{"formula": "arsenic (As)", "case": "nanosheet, +3% uniaxial strain in its plane, at right angles to a shortest lattice vector, other dimensions held", "xc": "SevenNet-l3i5 (machine-learned potential)", "energy relative to the unstrained cell [meV/atom]": 2.833, "uniaxial stress, positive in tension [N/m]": 0.656}
{"formula": "rutile tin dioxide", "sg": "P42/mnm", "case": "+3.6% biaxial strain in the (001) plane", "xc": "PET-OMat-S+D3(BJ) (machine-learned potential)", "energy relative to the unstrained cell [meV/atom]": 25.62, "mean in-plane stress, positive in tension [GPa]": 8.649}
{"formula": "GeSi3O8", "sg": "C2", "case": "+1.6% biaxial strain in the (001) plane, other dimensions held", "xc": "DFT-PBEsol", "energy relative to the unstrained cell [meV/atom]": 0.678, "mean in-plane stress, positive in tension [GPa]": 0.792}
{"formula": "WZ aluminum arsenide", "case": "+0.75% uniaxial strain along [1-100]", "xc": "DFT-PBE", "energy relative to the unstrained cell [meV/atom]": 0.422, "uniaxial stress, positive in tension [GPa]": 0.775}
{"formula": "GaAl2PAs2", "sg": "I-4m2", "case": "+3% biaxial strain in the (001) plane, other dimensions held", "xc": "PET-OMAD-S (machine-learned potential)", "energy relative to the unstrained cell [meV/atom]": 18.44, "mean in-plane stress, positive in tension [GPa]": 4.217}
{"formula": "InGaSSe", "sg": "P3m1", "case": "+3.6% biaxial strain in the (0001) plane, other dimensions held", "xc": "PBE+D3(BJ)", "energy relative to the unstrained cell [meV/atom]": 19.48, "mean in-plane stress, positive in tension [GPa]": 3.157}
{"formula": "GeBi2Sb2Te7", "sg": "P-3m1", "case": "-2.4% biaxial strain in the (0001) plane", "xc": "DFT (LDA)", "energy relative to the unstrained cell [meV/atom]": 9.016, "mean in-plane stress, positive in tension [GPa]": -1.992}
{"formula": "Sc2Ti2O7", "sg": "C2/m", "case": "+1.5% uniaxial strain along [100]", "xc": "DFT-PBEsol", "energy relative to the unstrained cell [meV/atom]": 1.540, "uniaxial stress, positive in tension [GPa]": 2.584}
{"formula": "Ge3Si2", "sg": "R3m", "case": "+3% biaxial strain in the (100) plane, other dimensions held", "xc": "DFT-PBEsol", "remark": "doubtful", "energy relative to the unstrained cell [meV/atom]": 22.57}
{"formula": "RuAgO3", "sg": "Fd-3m", "case": "+1.5% uniaxial strain along [111], other dimensions held", "xc": "PET-OMAD-S (machine-learned potential)", "energy relative to the unstrained cell [meV/atom]": 2.028, "uniaxial stress, positive in tension [GPa]": 3.423}
{"formula": "Li2MgMn3O8", "sg": "R-3m", "case": "-2.4% biaxial strain in the (0001) plane, other dimensions held", "xc": "CHGNet 0.3.0 (machine-learned potential)", "energy relative to the unstrained cell [meV/atom]": 9.516, "mean in-plane stress, positive in tension [GPa]": -6.597}
{"formula": "CdZn3Te4", "sg": "Amm2", "case": "+1.6% uniaxial strain along [001]", "xc": "bond-order (force field)", "energy relative to the unstrained cell [meV/atom]": 0.862, "uniaxial stress, positive in tension [GPa]": 0.605}
{"formula": "Nb3VC2", "sg": "P3m1", "case": "+4.5% shear strain between [1-100] and [11-20]", "xc": "r²SCAN+D3(BJ)", "energy relative to the unstrained cell [meV/atom]": 11.56, "shear stress [GPa]": 6.433}
{"formula": "PdNi3", "sg": "C2/m", "case": "+1.6% uniaxial strain along [001]", "xc": "MACE-MPA-0 (machine-learned potential)", "energy relative to the unstrained cell [meV/atom]": 1.289, "uniaxial stress, positive in tension [GPa]": 2.185}
{"formula": "A15 Ta3Au", "sg": "Pm-3n", "case": "+0.75% biaxial strain in the (001) plane", "xc": "PET-OMat-S (machine-learned potential)", "energy relative to the unstrained cell [meV/atom]": 2.213, "mean in-plane stress, positive in tension [GPa]": 2.566}
{"formula": "InGaTe2", "sg": "I222", "case": "+2.4% biaxial strain in the (001) plane, other dimensions held", "xc": "DFT-PBEsol", "energy relative to the unstrained cell [meV/atom]": 6.776, "mean in-plane stress, positive in tension [GPa]": 1.643}
{"formula": "TiZr2Ta5Si4", "sg": "Cmm2", "case": "-1% uniaxial strain along [010]", "xc": "PET-MAD-S 1.6 (machine-learned potential)", "energy relative to the unstrained cell [meV/atom]": 1.476, "uniaxial stress, positive in tension [GPa]": -2.735}
{"formula": "Ga5AlAs6", "sg": "Cm", "case": "+0.75% biaxial strain in the (001) plane", "xc": "GFN1-xTB (tight binding)", "energy relative to the unstrained cell [meV/atom]": 0.790, "mean in-plane stress, positive in tension [GPa]": 0.776}
{"formula": "CdZnSeTe", "sg": "R3m", "case": "+1.5% uniaxial strain along [1-100]", "xc": "DFT (LDA)", "energy relative to the unstrained cell [meV/atom]": 1.131, "uniaxial stress, positive in tension [GPa]": 0.901}
{"formula": "Mo6Al7", "sg": "R-3m", "case": "+0.8% uniaxial strain along [11-20]", "xc": "SevenNet-0 (machine-learned potential)", "energy relative to the unstrained cell [meV/atom]": -1.006, "uniaxial stress, positive in tension [GPa]": 0.171}
{"formula": "InGa2AlO6", "sg": "Cm", "case": "+2% uniaxial strain along [001]", "xc": "MACE-MPA-0 (machine-learned potential)", "energy relative to the unstrained cell [meV/atom]": 2.991, "uniaxial stress, positive in tension [GPa]": 4.169}
{"formula": "Ti2Nb2VN5", "sg": "R3m", "case": "+1% biaxial strain in the (0001) plane", "xc": "MACE-MPA-0 (machine-learned potential)", "energy relative to the unstrained cell [meV/atom]": 1.938, "mean in-plane stress, positive in tension [GPa]": 3.050}
{"formula": "strontium aluminum tantalate (Sr2AlTaO6)", "sg": "C2/m", "case": "-1.5% uniaxial strain along [010]", "xc": "DFT-PBEsol", "energy relative to the unstrained cell [meV/atom]": 2.397, "uniaxial stress, positive in tension [GPa]": -4.411}
{"formula": "SiCl3", "sg": "C2/m", "case": "+2.25% shear strain between [010] and [100]", "xc": "DFT (LDA)", "energy relative to the unstrained cell [meV/atom]": 0.324, "shear stress [GPa]": 0.181}
{"formula": "In3GaTe2Se2", "sg": "P3m1", "case": "-3.6% biaxial strain in the (0001) plane, other dimensions held", "xc": "PBE+D3(BJ)", "energy relative to the unstrained cell [meV/atom]": 20.49, "mean in-plane stress, positive in tension [GPa]": -3.198}
{"formula": "TiMoN2", "sg": "Cc", "case": "+1.5% biaxial strain in the (100) plane", "xc": "PET-OMat-S (machine-learned potential)", "energy relative to the unstrained cell [meV/atom]": 8.140, "mean in-plane stress, positive in tension [GPa]": 8.418}
{"formula": "high quartz (silica)", "case": "-1.2% biaxial strain in the (0001) plane", "xc": "PET-OMAD-S (machine-learned potential)", "energy relative to the unstrained cell [meV/atom]": 1.687, "mean in-plane stress, positive in tension [GPa]": -1.613}
{"formula": "BaCdSb2", "sg": "I4/mmm", "case": "-1.5% biaxial strain in the (001) plane", "xc": "DFT-r2SCAN", "energy relative to the unstrained cell [meV/atom]": 4.385, "mean in-plane stress, positive in tension [GPa]": -1.427}
{"formula": "Pb5SSeTe3", "sg": "I4mm", "case": "+1.6% uniaxial strain along [001], other dimensions held", "xc": "GFN1-xTB (tight binding)", "energy relative to the unstrained cell [meV/atom]": 1.822, "uniaxial stress, positive in tension [GPa]": 1.109}
{"formula": "Na4Au2SbAs", "sg": "Amm2", "case": "-1.5% biaxial strain in the (100) plane", "xc": "PET-OMAD-S (machine-learned potential)", "energy relative to the unstrained cell [meV/atom]": 1.981, "mean in-plane stress, positive in tension [GPa]": -0.908}
{"formula": "YCuOS", "sg": "Pmm2", "case": "+0.8% biaxial strain in the (001) plane", "xc": "MACE-MPA-0 (machine-learned potential)", "energy relative to the unstrained cell [meV/atom]": 1.242, "mean in-plane stress, positive in tension [GPa]": 1.443}
{"formula": "HfMoCN", "sg": "P3m1", "case": "-3% biaxial strain in the (0001) plane, other dimensions held", "xc": "PET-OMat-S (machine-learned potential)", "energy relative to the unstrained cell [meV/atom]": 47.31, "mean in-plane stress, positive in tension [GPa]": -23.76}